With TM, we obtain for InAlGa2P4 [Pmm2] an InGa<sub>3</sub>P<sub>4</sub>–InAl<sub>3</sub>P<sub>4</sub> mixing energy (Pmm2 endmembers as reference) of 2.219 meV/atom.